DFT results

HSE06 hybrid DFT gives MgNiZrTi3O10 (No. 10) a calculated Eg (direct) of 3.54 eV and an E_compound − E_competing phases of 46 meV atom⁻¹.